First-principles data

r2SCAN gives the (112) surface of tetragonal TiMo2Au (space group P42/mmc, #131) a γ_surf of 2.28 J/m^2.
r2SCAN gives Sc4GaS2 (space group Cmcm) an atomic volume of 19.6 Å3/atom.
r2SCAN gives monoclinic Sc2Rh3Al9 (space group C2/c, #15) a modulus of elasticity in shear of 83 GPa and a Young's modulus E of 207 GPa.
r²SCAN+rVV10 predicts that rhombohedral MgIn4Te4 (space group R-3m, #166) has an atomic volume of 30.5 Å3/atom.
r²SCAN+rVV10 predicts that rhombohedral MgMo6Cl14 (space group R-3, #148) has a formation energy of -1.35 eV/atom.
r2SCAN predicts that the (111) surface of Hf2Ni3Si4 (space group Cmce) (no spin) has a γ_surf of 1.98 J/m^2.
r2SCAN predicts that Sc7Hf12ZrMo4N24 (space group C2) has a modulus of elasticity in shear of 165 GPa and a Young's modulus E of 409 GPa.
When As2O3 (P21/c) is measured, the band gap is 4.0 eV (monoclinic). HSE06 predicts that claudetite I (As2O3) has a calculated energy gap of 5.00 eV.